First-principles data

## an O vacancy in amorphous InGaZnO4 (cooled at 270 K/ps), 168-atom sample no. 2
HISS + transition-state theory with r2SCAN prefactors results
remark: a learned potential made the glass; not checked against measurements; corrected for the glass's own relaxation
lg(D / cm² s⁻¹) at 100 °C, Fermi level at E_C, with trapping at charge 0: -27.4
lg(D / cm² s⁻¹) at 200 °C, Fermi level at E_C, with trapping at charge 0: -21.5